formula; case; functional; remark; vacuum level (VL) shift due to the adsorbate, referenced to the adsorbate-free surface [eV]
fluorine-terminated m-HfO2(001) with a bridging F density of 7.6 nm⁻²; intact adsorbed N2H4, θ = 0.95 nm⁻²; r2SCAN on r2SCAN+rVV10 geometries; "one of several forms of this termination; the surface is metastable, as it has a lower form"; -1.22
hydroxylated α-Al2O3(0001), with 15.3 bridging OH per nm²; intact adsorbed MgCp2, coverage 0.73 per nm²; r2SCAN on r2SCAN+rVV10 geometries; partly dissociated, with a bond stretched by over 18%; 2.07